Mo (space group No. 229), substitutional Si-Cl pair (both on Mo sites), 108-site cell, d = 3.58 Å (sites 3.15 Å apart), no host neighbours in common; PBEsol on rescaled r2SCAN geometries (remark: the same calculation in r2SCAN missed its lab check on indium's pairs in Cu and Ag; may not be converged with the k-mesh); pair binding energy (positive when binding is favorable): -0.062 eV
Ru (space group No. 194), substitutional Ti-P pair (both on Ru sites), supercell of 96 sites, pair distance 2.78 Å, ideal sites 2.65 Å apart, 2 shared host neighbours; PBEsol on rescaled r2SCAN geometries (remark: the same calculation in r2SCAN missed its lab check on indium's pairs in Cu and Ag; the interaction reaches far, so further shells and periodic images may matter); pair binding energy (positive when binding is favorable): 0.203 eV